DFT results

formula & symmetry & case & lab value & theory & remark & m_e* [m_0] \\
\hline
BN & Fmm2 & -1.2% uniaxial strain along [100] & - & rev-vdW-DF2 & - & 0.47 \\
cubic double perovskite Ba2BiTaO6 & - & - & - & PBEsol & - & 0.69 \\
HfSiO4 & P-6m2, No. 187 & - & - & r2SCAN+rVV10 & - & 0.65 \\
GeSiN2O & Cm, No. 8 & biaxial ε_∥ = -1.5%, (001) plane & - & LDA & - & 0.46 \\
W2SSeTe2 & P3m1, No. 156 & biaxial ε_∥ = +1.5%, (0001) plane & - & GLLB-SC & - & 0.55 \\
InAl5N6 & Cm, No. 8 & biaxial ε_∥ = +1.2%, (100) plane & - & r2SCAN & - & 0.29 \\
SiO2 & Cc & +1% uniaxial strain along [010] & SiO2 (amorphous): electron mass = 0.5 m_e (film, tunnelling effective mass, thermally grown thin oxide, Fowler-Nordheim tunnelling) & PBE & - & 0.56 \\
Zn2SnGeO6 & R3, No. 146 & - & - & PBEsol & - & 0.20 \\
HfSn3O8 & Pmmm, No. 47 & at a pressure of 1.5 GPa & - & PBE & - & 0.20 \\
W3MoS2Se6 & P3m1, No. 156 & biaxial ε_∥ = -1.6%, (0001) plane & - & GFN1-xTB (tight binding) & - & 1.07 \\
ordered HfS1.5Se0.5 & P3m1, No. 156 & biaxial ε_∥ = +3%, (0001) plane & - & PBE & - & 0.69 \\
Si2N2O & Imm2, No. 44 & - & - & r2SCAN & - & 0.48 \\
wurtzite Si0.5Ge0.5 & P6_3mc, No. 186 & - & - & PBEsol & - & 0.13 \\
Sc4Se3Te3 & P2/m & - & - & PBE+D3(BJ) & doubtful & 0.40 \\
Ba2SrSi6N2O12 & P3, No. 143 & - & - & GLLB-SC & - & 0.49 \\
ordered Mg0.25Zn0.75O & P3m1, No. 156 & +1.6% uniaxial deformation along [1-100], cell otherwise fixed & - & WC & - & 0.21 \\
GeCS4 & I-4 & - & - & r2SCAN & - & 0.94 \\
RbLuS2 & R-3m, No. 166 & - & - & PBE & - & 0.52 \\
Zn7SSe6 & Imm2 & - & - & PBE+D3(BJ) & - & 0.11 \\
Zr3Cl4F2 & - & free-standing 2D crystal, uniaxial strain of -0.75% in the sheet plane, transverse to the shortest primitive vector & - & PW91 & doubtful & 1.05 \\
Bi2Te2S & - & sheet, +4% biaxial strain in its plane & - & PBE & - & 0.09 \\
WMo2S6 & - & free-standing 2D crystal, biaxially strained in plane by +3.6% & - & GFN1-xTB (tight binding) & - & 0.46 \\
Sc2O3 & C2/m, No. 12 & -3.6% uniaxial deformation along [001], cell otherwise fixed & - & PBEsol & - & 3.05 \\
PbS & Cmcm, No. 63 & - & PbS (halite, Fm-3m): electron mass = 0.16 m_e & LDA & - & 0.20 \\
ordered Sn0.25Ge0.75O2 & C2/m, No. 12 & -0.5% uniaxial strain parallel to [001] & - & PBEsol & - & 0.23 \\
alpha-ZrNBr & - & biaxial ε_∥ = +0.8%, (001) plane & - & r2SCAN+D3(BJ) & doubtful & 0.49 \\
B6N5Sb & R32, No. 155 & - & - & GFN1-xTB (tight binding) & - & 1.06 \\
BaSc2ZrO6 & P4/mmm, No. 123 & - & - & r2SCAN & - & 0.84 \\
ScAlO3 & R3c & - & - & PBE & doubtful & 2.79 \\
ordered Mg0.5Zn0.5O & P3m1, No. 156 & +3% (0001) biaxial strain, out-of-plane dimension fixed & - & PBEsol & - & 0.23 \\
ordered AlAs0.5Sb0.5 & P-4m2, No. 115 & - & - & r2SCAN & - & 0.18 \\
PbSnO2 & - & free-standing 2D crystal & - & WC & - & 0.80 \\